DFT results

rev-vdW-DF2//r2SCAN+rVV10 predicts that the reaction Zr(NH3)* + 4 F* → Zr vacancy + ZrF4(NH3)(g) at a top Zr atom (originally bonded to 6 F; already out on the surface, 6.4 Å from its lattice site) on F-terminated m-ZrO2(-111) (18.0 F nm⁻²) (reconstructed surface, 1.33 nm² cell) (remark: not checked against measurements; includes a rearrangement of the surface; the surface has many rebuilt forms, and lower ones may exist; the surface is metastable, as it has a lower form) has a desorption energy of the volatile etch product of 2.13 eV.
HSE06-D3(BJ)//r2SCAN+rVV10 gives the reaction Al(CH3)* + 2 F* → Al vacancy + AlF2(CH3)(g) at a top Al atom (originally bonded to 6 F) on alpha-AlF3 (01-12), 6-fold coordinated site (1.92 nm^2 surface supercell) (remark: not checked against measurements) a desorption energy of the volatile etch product of 4.93 eV.